Calculated properties

Calculations on Ba8RhAu2Sn (P2/m) with DFT (r2SCAN) yield a plasma frequency ω_p of 1.57 eV, a v_F,rms of 2.31 ×10⁵ m/s, a product of electrical resistivity ρ and carrier mean free path λ of 51.4 ×10⁻¹⁶ Ω m², a minimum plasma frequency of 1.51 eV, a maximum plasma frequency of 1.61 eV and a product of resistivity and electron mean free path along the most favourable axis of 48.6 ×10⁻¹⁶ Ω m².